| crystal | symmetry | case | method | remark | result |
|---|---|---|---|---|---|
| intermetallic BaSrAuGa | R3m, No. 160 | - | HSE06 hybrid DFT | - | N(E) within ~0.2 eV of E_F 0.637 states/eV per atom; mean Fermi velocity ⟨v_F⟩ 3.211 10⁵ m/s |
| Hf2Se3Te | P3m1 | -1.5% uniaxial strain along [1-100] | r2SCAN meta-GGA | - | N(E) within ~0.2 eV of E_F 0.149 states/eV per atom |
| intermetallic NbMoRuPt | Pmmm, No. 47 | - | r2SCAN meta-GGA | - | N(E) within ~0.2 eV of E_F 0.707 states/eV per atom; mean Fermi velocity ⟨v_F⟩ 5.997 10⁵ m/s; isotropically averaged Drude plasma energy 7.242 eV; directionally averaged resistivity–mean free path product 6.520 10⁻¹⁶ Ω m² |
| intermetallic Zr₃Ni₂Ga | P4/mmm, No. 123 | - | HSE06 hybrid DFT | - | N(E) within ~0.2 eV of E_F 0.677 states/eV per atom |
| cobalt iridium germanide CoIrGe₂ | Pmn2₁, No. 31 | under uniaxial strain of -2% in the [010] direction | HSE06 hybrid DFT | doubtful: it relaxed to a cell whose proportions differ from the given one's by over 8% | N(E) within ~0.2 eV of E_F 0.274 states/eV per atom; strain energy per atom 4.228 meV/atom; applied uniaxial stress (σ > 0 for tension) -4.622 GPa |
| intermetallic Mg₄IrCu | I422, No. 97 | - | WC | - | N(E) within ~0.2 eV of E_F 0.217 states/eV per atom |
| iron zinc germanide Fe₆ZnGe | P4/mmm, No. 123 | -1.6% biaxial strain parallel to (001) | OFR2 | - | N(E) within ~0.2 eV of E_F 0.450 states/eV per atom; degree of spin polarisation around E_F -45.83 %; largest on-site spin moment 2.502 μ_B |
| SbO₂At | Cmcm, No. 63 | -1% biaxial strain parallel to (001) | r2SCAN+D3(BJ) | doubtful | N(E) within ~0.2 eV of E_F 0.282 states/eV per atom |
| hafnium ruthenium nitride HfRu₃N₄ | Pm3̄m, No. 221 | - | DFT (PBEsol) | - | N(E) within ~0.2 eV of E_F 0.895 states/eV per atom; degree of spin polarisation around E_F -7.52 %; polycrystalline shear modulus in the Voigt-Reuss-Hill approximation 37.64 GPa; Young's modulus (Voigt–Reuss–Hill average) 108.6 GPa; C11 557.9 GPa; C12 190.7 GPa |
| intermetallic Zr₄RuPd | P4/mmm, No. 123 | - | WC | - | N(E) within ~0.2 eV of E_F 0.800 states/eV per atom |
| YScCTe | P63mc | on the lattice of YScCSe | HSE06 hybrid DFT | - | N(E) within ~0.2 eV of E_F 0.100 states/eV per atom |
| Pd2GaSi | P4/mmm | - | r2SCAN meta-GGA | - | N(E) within ~0.2 eV of E_F 0.291 states/eV per atom; mean Fermi velocity ⟨v_F⟩ 8.498 10⁵ m/s; isotropically averaged Drude plasma energy 6.710 eV; Drude ħω_p (ab-plane component) 6.978 eV; c-axis Drude plasma frequency 6.140 eV; directionally averaged resistivity–mean free path product 10.35 10⁻¹⁶ Ω m² |
| intermetallic MgLaAg₂Al | I4̄m2, No. 119 | lattice parameters set to MgLaCu₂Al values | HSE06 hybrid DFT | - | N(E) within ~0.2 eV of E_F 0.612 states/eV per atom |
| intermetallic Ta₄Rh | I4/m, No. 87 | - | optB88-vdW | - | N(E) within ~0.2 eV of E_F 0.701 states/eV per atom |
| intermetallic ReIr₅ | Cmmm, No. 65 | +3% equibiaxial strain in (001), other strain components zero | OFR2 | - | N(E) within ~0.2 eV of E_F 0.843 states/eV per atom; strain energy per atom 64.03 meV/atom; mean in-plane stress σ_∥ (positive = tensile) 22.48 GPa |
| intermetallic Mg₃Cu₂In | P4/mmm, No. 123 | lattice parameters set to Mg₃Pd₂In values | OFR2 | - | N(E) within ~0.2 eV of E_F 0.311 states/eV per atom |
| NbBSe | R-3m | -0.75% uniaxial strain along [1-100] | optB88-vdW | - | N(E) within ~0.2 eV of E_F 0.236 states/eV per atom |
| tungsten titanium carbide W₃TiC₄ | Pmm2, No. 25 | - | HSE06 hybrid DFT | - | N(E) within ~0.2 eV of E_F 0.361 states/eV per atom |
| Ti6Si2C | P4/mmm | - | DFT (PBEsol) | - | N(E) within ~0.2 eV of E_F 1.088 states/eV per atom; polycrystalline shear modulus in the Voigt-Reuss-Hill approximation 70.54 GPa; Young's modulus (Voigt–Reuss–Hill average) 183.5 GPa; C11 258.9 GPa; C12 112.5 GPa; C13 112.5 GPa |
| B2 nickel monoaluminide | Pm3̄m, No. 221 | sheared by +6.75% between the [001] and [110] axes | WC | - | N(E) within ~0.2 eV of E_F 0.411 states/eV per atom; mean Fermi velocity ⟨v_F⟩ 7.121 10⁵ m/s |
| Nb₂W₂CN₃ | Pmm2, No. 25 | lattice parameters set to V₂W₂CN₃ values | r2SCAN meta-GGA | - | N(E) within ~0.2 eV of E_F 0.248 states/eV per atom |
| intermetallic TaPd₂ | Immm, No. 71 | - | DFT (PBEsol) | - | N(E) within ~0.2 eV of E_F 0.585 states/eV per atom; mean Fermi velocity ⟨v_F⟩ 5.261 10⁵ m/s; isotropically averaged Drude plasma energy 5.598 eV; directionally averaged resistivity–mean free path product 9.161 10⁻¹⁶ Ω m² |
| PdIrGeSi | P4mm | - | vdW-DF2 | - | N(E) within ~0.2 eV of E_F 0.399 states/eV per atom; mean Fermi velocity ⟨v_F⟩ 5.596 10⁵ m/s |
| ordered PdIn₀.₅Al₀.₅ | P4/mmm, No. 123 | - | HISS | - | N(E) within ~0.2 eV of E_F 0.260 states/eV per atom |
| ordered PbGe₀.₅Si₃.₅ | R3m, No. 160 | lattice parameters set to Sn₂GeSi₇ values | PBEsol+SOC | - | N(E) within ~0.2 eV of E_F 0.126 states/eV per atom |
| ordered Ti₀.₅Hf₀.₅Cr₂ | F4̄3m, No. 216 | - | revTPSS | - | N(E) within ~0.2 eV of E_F 0.568 states/eV per atom |
| intermetallic TaPt | Pmma, No. 51 | under uniaxial strain of -1% in the [001] direction | r2SCAN meta-GGA | - | N(E) within ~0.2 eV of E_F 0.768 states/eV per atom; mean Fermi velocity ⟨v_F⟩ 4.071 10⁵ m/s; strain energy per atom 1.735 meV/atom; applied uniaxial stress (σ > 0 for tension) -3.615 GPa |
| titanium vanadium iodide TiVI₆ | P3̄1m, No. 162 | - | v2-sregTM | not the ground state | N(E) within ~0.2 eV of E_F 0.338 states/eV per atom; degree of spin polarisation around E_F 63.91 %; largest on-site spin moment 2.239 μ_B |
| HfNbP | P-62m | - | BEEF-vdW | - | N(E) within ~0.2 eV of E_F 0.990 states/eV per atom |
| strontium indium nitride SrInN | P4/nmm, No. 129 | - | HSE06 hybrid DFT | - | N(E) within ~0.2 eV of E_F 0.135 states/eV per atom |
| intermetallic Zr₈In | I4/mmm, No. 139 | - | HSE06 hybrid DFT | - | N(E) within ~0.2 eV of E_F 0.813 states/eV per atom |
| copper palladium phosphide CuPdP | P4/nmm, No. 129 | - | optB86b-vdW | - | N(E) within ~0.2 eV of E_F 0.550 states/eV per atom |